Calculated properties

| Compound | System | Method | Remark | Result |
|---|---|---|---|---|
| amorphous SiO2 with 4.1 OH per nm² | reaction OH* + EtSH → SEt* + H2O (surface group's replacement), 1.45 nm² cell | rev-vdW-DF2//r2SCAN+rVV10 | not checked against measurements; one patch of a glass that a learned potential made | binding energy before reaction (negative if bound) -0.76 eV; net reaction energy including product desorption, from separated reactants to separated products 0.63 eV; reaction energy from separated reactants to separated products, best site found 0.32 eV; ΔE_rxn from the separated reactants to the adsorbed products, prior to desorption 0.23 eV; desorption energy of the gaseous product 0.40 eV |
| hydrogen-passivated germanium (110) surface outside the reaction site | reaction Si2H6(g) → Si2H5* + H* (dissociative adsorption) at two bonded surface atoms (bare Ge and bare Ge), 1.36 nm² supercell | r2SCAN+rVV10 | not checked against measurements | binding energy before reaction (negative if bound) -0.44 eV; reaction energy ΔE, separated reactants → product -1.69 eV |
| Si(111) with one H bonded to every outermost Si atom | etch step (*Si)GeI3 + HCl(g) → *SiH + GeI3Cl(g) (HCl breaking the last Ge-Si back bond), 1.15 nm² supercell | HSE06-D3(BJ)//r2SCAN+rVV10 with a CCSD(T) cluster correction | not checked against measurements | initial-state adsorption energy E_ads (negative values indicate binding) -0.23 eV; reaction energy ΔE = E(separated products) − E(separated reactants) 0.45 eV; ΔE_rxn (separated reactants → adsorbed products, before desorption) 0.06 eV; product desorption energy 0.39 eV |
| β-Ga2O3(010) slab with a fluorinated surface holding 11.6 F per nm² | ligand transfer F* + TiCl4 → Cl* + TiFCl3, which hands Cl to a top Ga atom (originally bonded to 3 F and 2 O; already with 1 Cl in place of as many F), 1.37 nm² supercell | RPBE//r2SCAN+rVV10 | not checked against measurements; the surface is metastable, as it has a lower form | initial-state adsorption energy E_ads (negative values indicate binding) 0.10 eV; ΔE_rxn (separated reactants → adsorbed products, before desorption) 0.93 eV |
| bare Si(001)-2×1 capped with three atomic layers of Ge | reaction PH3(g) → PH2* + H* (dissociative adsorption) at the two atoms of one dimer (bare Ge and bare Ge), 2.36 nm² supercell | rev-vdW-DF2//r2SCAN+rVV10 | not checked against measurements | binding energy before reaction (negative if bound) -0.83 eV; reaction energy ΔE, separated reactants → product -1.16 eV |
| a-Si3N4 with coverages of 4.3 nm⁻² for F and 4.3 nm⁻² for NH | etch step (*N)2SiF2 + FNO(g) → (*N)SiF3 + *N(NO) (FNO breaking the Si-N back bond; once the site has reacted with 1 HF), at the Si atom initially bonded to two F (1.58, 1.58 Å) and two N (1.72, 1.74 Å), 1.72 Å bond cleaved, 1.16 nm² surface cell | RPBE//r2SCAN+rVV10 | not checked against measurements; one patch of a glass that a learned potential made; one site of one small amorphous model; the surface is metastable, as it has a lower form | binding energy of the reactant to the surface (negative if bound) -0.05 eV; energy of reaction from isolated reactants to product at the most favorable site sampled -0.89 eV |
| fluorinated bixbyite In2O3(111), with 3.4 F per nm² | ligand transfer F* + SiCl4 → Cl* + SiFCl3, which hands Cl to a top In atom (originally bonded to 3 O and 3 F), 1.78 nm² cell | RPBE//r2SCAN+rVV10 | not checked against measurements | initial-state adsorption energy E_ads (negative values indicate binding) 0.36 eV; reaction energy ΔE = E(separated products) − E(separated reactants) -0.64 eV; ΔE_rxn (separated reactants → adsorbed products, before desorption) -0.27 eV; product desorption energy -0.37 eV |
| surface-fluorinated α-Al2O3(0001), 15.3 F nm⁻² | ligand transfer F* + Hhfac → hfac* + HF, which hands hfac to a top Al atom (originally bonded to 3 O and 3 F), 1.37 nm² supercell | HSE06-D3(BJ)//r2SCAN+rVV10 | not checked against measurements | initial-state adsorption energy E_ads (negative values indicate binding) -0.48 eV; ΔE (separated reactants → separated products, most stable surface structure found) 1.60 eV |